With DFT-PBEsol, we obtain for the (11-20) surface of rhombohedral lead tin oxide (PbSnO₂) (space group R3m) (slab thickness = 5.7 Å) an electron affinity of 3.36 eV.